DFT results

Task: estimate the DFT-PBEsol result for CN$_{3}$Nb$_{3}$Ta [#25] (uniaxial [001] strain of -0.5%).
Answer: longest distance from N to its first shell of neighbours 2.266 Å and mean transverse strain 0.117 %